| Formula | Space group | Case | Functional | Remark | Result |
|---|---|---|---|---|---|
| wurtzite gallium(III) nitride | P6<sub>3</sub>mc, No. 186 | substitutional tungsten on the gallium site (W<sub>Ga</sub>), defect charge +3, conc. 1E20 cm-3, w/o free-carrier scattering, directional avg. | r2SCAN + T-matrix and Boltzmann transport | this method missed its lab check on dopants that give free carriers; the defect's scattering is probably a little low | lattice thermal conductivity at room temperature with defect scattering from force-constant changes only 129 W/m-K |
| 4H-carborundum | - | substitutional phosphorus on the carbon site (P<sub>C</sub>), 4H, C(k) site, q = +1, defect concentration 1×10²⁰ cm⁻³, free-carrier scattering neglected, directionally averaged | r2SCAN + T-matrix and Boltzmann transport | this method missed its lab check on dopants that give free carriers; the defect's scattering is probably a little low | phonon thermal conductivity k<sub>ph</sub> at room temperature for a Casimir length of 20 nm 26.7 W/m-K; phonon thermal conductivity k<sub>ph</sub> at room temperature for a Casimir length of 100 nm 62.8 W/m-K; phonon thermal conductivity k<sub>ph</sub> at room temperature for a Casimir length of 1000 nm 139 W/m-K |
| IGZO | R3m, No. 160 | substitutional iron on the indium site (Fe<sub>In</sub>), ordered approximant, q = +2 defect with 3 unpaired e⁻, 1E20 defects/cc, free-carrier scattering not included | PBEsol (partly with r2SCAN force constants) + T-matrix and Boltzmann transport | the same calculation in r2SCAN missed its lab check on dopants that give free carriers; the defect's scattering is probably a little low; leaves out scattering by the defect's spin or reorientation; the change in the bonds probably reaches beyond the atoms calculated; the real, disordered material conducts heat much less well | lattice thermal conductivity perpendicular to the c axis at room temperature 19.6 W/m-K; κ<sub>L</sub> ∥ c at room temperature 15.6 W/m-K |
| baddeleyite-type hafnium dioxide | - | substitutional aluminum on the hafnium site (Al<sub>Hf</sub>), defect charge +1, conc. 1E20 cm-3, w/o free-carrier scattering, directional avg. | r2SCAN + T-matrix and Boltzmann transport | this method missed its lab check on dopants that give free carriers; the defect's scattering is probably a little low; the host's anharmonic force constants fit less well than usual | phonon thermal conductivity k<sub>ph</sub> at room temperature for a Casimir length of 20 nm 4.40 W/m-K; phonon thermal conductivity k<sub>ph</sub> at room temperature for a Casimir length of 100 nm 6.17 W/m-K; phonon thermal conductivity k<sub>ph</sub> at room temperature for a Casimir length of 1000 nm 8.16 W/m-K |
| wurtzite aluminium nitride | P6<sub>3</sub>mc, No. 186 | substitutional sulfur on the nitrogen site (S<sub>N</sub>), defect charge +1, conc. 1E20 cm-3, w/o free-carrier scattering, directional avg. | HSE06 (partly with r2SCAN force constants) + T-matrix and Boltzmann transport | the same calculation in r2SCAN missed its lab check on dopants that give free carriers; the defect's scattering is probably a little low | phonon thermal conductivity k<sub>ph</sub> at room temperature for a Casimir length of 20 nm 29.2 W/m-K; phonon thermal conductivity k<sub>ph</sub> at room temperature for a Casimir length of 100 nm 62.4 W/m-K; phonon thermal conductivity k<sub>ph</sub> at room temperature for a Casimir length of 1000 nm 114 W/m-K |
| magnesia | Fm-3m, No. 225 | substitutional sodium on the magnesium site (Na<sub>Mg</sub>), q = -1, defect density 1×10²⁰ cm⁻³, without phonon-carrier scattering | PBEsol (partly with r2SCAN force constants) + T-matrix and Boltzmann transport | the same calculation in r2SCAN missed its lab check on dopants that give free carriers | lattice thermal conductivity κ<sub>L</sub> at room temperature in the mass-only approximation for defect scattering 54.2 W/m-K |
| diamond cubic Si | Fd-3m | Er on Si's site, charge -1, Er relaxed off the site, no free-carrier scattering, 1e20 defects/cm³ | r2SCAN + T-matrix and Boltzmann transport | this method missed its lab check on dopants that give free carriers; rough, as an atom is too loosely held to be harmonic | lattice thermal conductivity κ<sub>L</sub> at room temperature in the mass-only approximation for defect scattering 63.4 W/m-K; lattice thermal conductivity at room temperature with defect scattering from force-constant changes only 52.5 W/m-K |
| AlSb | F-43m | Ge on Sb's site, charge -1, no free-carrier scattering, 1e20 defects/cm³ | PBEsol (partly with r2SCAN force constants) + T-matrix and Boltzmann transport | the same calculation in r2SCAN missed its lab check on dopants that give free carriers; the defect's scattering is probably a little low | lattice thermal conductivity at room temperature with defect scattering from force-constant changes only 38.3 W/m-K |
| β-Si3N4 | P63/m | interstitial O, charge -2, no free-carrier scattering, 1e20 defects/cm³, averaged over directions | HSE06 (partly with r2SCAN force constants) + T-matrix and Boltzmann transport | the same calculation in r2SCAN missed its lab check on dopants that give free carriers; the defect's scattering is probably a little low; this method makes the pure crystal's conductivity far too high | lattice thermal conductivity at room temperature with defect scattering from force-constant changes only (defect mass neglected) 127 W/m-K |
| zinc-blende gallium(III) arsenide | - | substitutional gadolinium on the gallium site (Gd<sub>Ga</sub>), 1 × 10²⁰ neutral defects per cubic centimeter | PBEsol (partly with r2SCAN force constants) + T-matrix and Boltzmann transport | the same calculation in r2SCAN missed its lab check; from a small supercell, whose images affect the defect strongly | phonon thermal conductivity k<sub>ph</sub> at room temperature for a Casimir length of 20 nm 4.63 W/m-K; phonon thermal conductivity k<sub>ph</sub> at room temperature for a Casimir length of 100 nm 8.05 W/m-K; phonon thermal conductivity k<sub>ph</sub> at room temperature for a Casimir length of 1000 nm 11.7 W/m-K |
| ZB indium(III) phosphide | - | substitutional germanium on the phosphorus site (Ge<sub>P</sub>), q = -1, defect density 1×10²⁰ cm⁻³, without phonon-carrier scattering | HSE06 (partly with r2SCAN force constants) + T-matrix and Boltzmann transport | the same calculation in r2SCAN missed its lab check on dopants that give free carriers; the defect's scattering is probably a little low | lattice thermal conductivity at room temperature with defect scattering from force-constant changes only 53.7 W/m-K |
| bixbyite indium sesquioxide | Ia-3, No. 206 | substitutional nitrogen on the oxygen site (N<sub>O</sub>), neutral charge state, 1 unpaired electron, defect concentration 1 × 10²⁰ cm⁻³ | HSE06 (partly with r2SCAN force constants) + T-matrix and Boltzmann transport | the same calculation in r2SCAN missed its lab check; leaves out scattering by the defect's spin or reorientation | lattice thermal conductivity κ<sub>L</sub> at room temperature in the mass-only approximation for defect scattering 12.8 W/m-K; lattice thermal conductivity at room temperature with defect scattering from force-constant changes only 12.1 W/m-K |
| corundum (aluminium oxide) | - | substitutional chlorine on the oxygen site (Cl<sub>O</sub>), charge state +1, free-carrier scattering neglected, directionally averaged | r2SCAN + T-matrix and Boltzmann transport | this method missed its lab check on dopants that give free carriers; the defect's scattering is probably a little low | κ<sub>ph</sub> (T = 300 K, n<sub>def</sub> = 1 × 10¹⁷ cm⁻³) 39.5 W/m-K; lattice thermal conductivity κ<sub>L</sub> (300 K, 1e18 defects/cm³) 39.4 W/m-K; phononic thermal conductivity at room temperature with 1 × 10¹⁹ defects per cubic centimetre 38.8 W/m-K; lattice thermal conductivity at room temperature for a defect concentration of 1 × 10²⁰ cm⁻³ 34.0 W/m-K; k<sub>L</sub> (300 K, defect conc. 1e21 cm⁻³) 21.3 W/m-K |
| diamond-cubic germanium | - | carbon interstitial defect (C<sub>i</sub>), defect charge +1, spin moment 1 μ<sub>B</sub>, 1×10²⁰ defects per cm³, phonon-electron scattering not included | r2SCAN + T-matrix and Boltzmann transport | this method missed its lab check on dopants that give free carriers; leaves out scattering by the defect's spin or reorientation; rough, as its electronic state depends on the k-points | phonon thermal conductivity k<sub>ph</sub> at room temperature for a Casimir length of 20 nm 6.73 W/m-K; phonon thermal conductivity k<sub>ph</sub> at room temperature for a Casimir length of 100 nm 12.4 W/m-K; phonon thermal conductivity k<sub>ph</sub> at room temperature for a Casimir length of 1000 nm 19.6 W/m-K |
| cubic aluminium arsenide | - | substitutional lanthanum on the aluminum site (La<sub>Al</sub>), 1 × 10²⁰ neutral defects per cubic centimeter | r2SCAN + T-matrix and Boltzmann transport | this method missed its lab check | phonon thermal conductivity k<sub>ph</sub> at room temperature for a Casimir length of 20 nm 6.81 W/m-K; phonon thermal conductivity k<sub>ph</sub> at room temperature for a Casimir length of 100 nm 13.3 W/m-K; phonon thermal conductivity k<sub>ph</sub> at room temperature for a Casimir length of 1000 nm 19.5 W/m-K |
| zinc-blende aluminium phosphide | F-43m, No. 216 | substitutional oxygen on the phosphorus site (O<sub>P</sub>), q = -1, O relaxed off-site, no electron–phonon scattering, defect density 1e20 cm⁻³ | HSE06 (partly with r2SCAN force constants) + T-matrix and Boltzmann transport | the same calculation in r2SCAN missed its lab check on dopants that give free carriers; the defect's scattering is probably a little low | phonon thermal conductivity k<sub>ph</sub> at room temperature for a Casimir length of 20 nm 9.78 W/m-K; phonon thermal conductivity k<sub>ph</sub> at room temperature for a Casimir length of 100 nm 18.5 W/m-K; phonon thermal conductivity k<sub>ph</sub> at room temperature for a Casimir length of 1000 nm 31.6 W/m-K |
| cubic boron monoarsenide | - | substitutional phosphorus on the boron site (P<sub>B</sub>), charge state +2, free-carrier scattering neglected | r2SCAN + T-matrix and Boltzmann transport | this method missed its lab check on dopants that give free carriers | κ<sub>ph</sub> (T = 300 K, n<sub>def</sub> = 1 × 10¹⁷ cm⁻³) 1440 W/m-K; lattice thermal conductivity κ<sub>L</sub> (300 K, 1e18 defects/cm³) 1320 W/m-K; phononic thermal conductivity at room temperature with 1 × 10¹⁹ defects per cubic centimetre 824 W/m-K; lattice thermal conductivity at room temperature for a defect concentration of 1 × 10²⁰ cm⁻³ 290 W/m-K; k<sub>L</sub> (300 K, defect conc. 1e21 cm⁻³) 103 W/m-K |
| zinc-blende Ge<sub>0.5</sub>Si<sub>0.5</sub> | - | substitutional nitrogen on the germanium site (N<sub>Ge</sub>), ordered structure, neutral defect with 1 unpaired electron, N relaxed off-site, defect concentration 1×10²⁰ cm⁻³ | PBEsol (partly with r2SCAN force constants) + T-matrix and Boltzmann transport | the same calculation in r2SCAN missed its lab check; leaves out scattering by the defect's spin or reorientation; from a small supercell, whose images affect the defect strongly; the real, disordered material conducts heat much less well | phonon thermal conductivity k<sub>ph</sub> at room temperature for a Casimir length of 20 nm 6.44 W/m-K; phonon thermal conductivity k<sub>ph</sub> at room temperature for a Casimir length of 100 nm 11.8 W/m-K; phonon thermal conductivity k<sub>ph</sub> at room temperature for a Casimir length of 1000 nm 20.4 W/m-K |
| α-gallia | - | substitutional carbon on the oxygen site (C<sub>O</sub>), charge state +4, off-site C (interstitial–vacancy-like), free-carrier scattering neglected, directionally averaged | r2SCAN + T-matrix and Boltzmann transport | this method missed its lab check on dopants that give free carriers; the defect's scattering is probably a little low | κ<sub>ph</sub> (T = 300 K, n<sub>def</sub> = 1 × 10¹⁷ cm⁻³) 16.3 W/m-K; lattice thermal conductivity κ<sub>L</sub> (300 K, 1e18 defects/cm³) 16.2 W/m-K; phononic thermal conductivity at room temperature with 1 × 10¹⁹ defects per cubic centimetre 14.9 W/m-K; lattice thermal conductivity at room temperature for a defect concentration of 1 × 10²⁰ cm⁻³ 9.98 W/m-K; k<sub>L</sub> (300 K, defect conc. 1e21 cm⁻³) 4.54 W/m-K |
| diamond (carbon) | - | silicon interstitial defect (Si<sub>i</sub>), defect charge -1, spin moment 1 μ<sub>B</sub>, 1×10²⁰ defects per cm³, phonon-electron scattering not included | HSE06 (partly with r2SCAN force constants) + T-matrix and Boltzmann transport | the same calculation in r2SCAN missed its lab check on dopants that give free carriers; leaves out scattering by the defect's spin or reorientation; from a small supercell, whose images affect the defect strongly | lattice thermal conductivity at room temperature with defect scattering from force-constant changes only (defect mass neglected) 704 W/m-K |
| BN | F-43m | interstitial C, charge +1, 1 unpaired electron, no free-carrier scattering | r2SCAN + T-matrix and Boltzmann transport | this method missed its lab check on dopants that give free carriers; the defect's scattering is probably a little low; leaves out scattering by the defect's spin or reorientation | κ<sub>ph</sub> (T = 300 K, n<sub>def</sub> = 1 × 10¹⁷ cm⁻³) 813 W/m-K; lattice thermal conductivity κ<sub>L</sub> (300 K, 1e18 defects/cm³) 796 W/m-K; phononic thermal conductivity at room temperature with 1 × 10¹⁹ defects per cubic centimetre 682 W/m-K; lattice thermal conductivity at room temperature for a defect concentration of 1 × 10²⁰ cm⁻³ 386 W/m-K; k<sub>L</sub> (300 K, defect conc. 1e21 cm⁻³) 152 W/m-K |
| wurtzite ZnO | P63mc | P on O's site, charge -1, no free-carrier scattering, averaged over directions | PBEsol (partly with r2SCAN force constants) + T-matrix and Boltzmann transport | the same calculation in r2SCAN missed its lab check on dopants that give free carriers; the defect's scattering is probably a little low; the change in the bonds probably reaches beyond the atoms calculated | κ<sub>ph</sub> (T = 300 K, n<sub>def</sub> = 1 × 10¹⁷ cm⁻³) 46.4 W/m-K; lattice thermal conductivity κ<sub>L</sub> (300 K, 1e18 defects/cm³) 46.1 W/m-K; phononic thermal conductivity at room temperature with 1 × 10¹⁹ defects per cubic centimetre 43.5 W/m-K; lattice thermal conductivity at room temperature for a defect concentration of 1 × 10²⁰ cm⁻³ 31.9 W/m-K; k<sub>L</sub> (300 K, defect conc. 1e21 cm⁻³) 15.3 W/m-K |
| cubic gallium(III) phosphide | - | substitutional boron on the gallium site (B<sub>Ga</sub>), 1 × 10²⁰ neutral defects per cubic centimeter | PBEsol (partly with r2SCAN force constants) + T-matrix and Boltzmann transport | the same calculation in r2SCAN missed its lab check | lattice thermal conductivity κ<sub>L</sub> at room temperature in the mass-only approximation for defect scattering 64.9 W/m-K; lattice thermal conductivity at room temperature with defect scattering from force-constant changes only 66.2 W/m-K |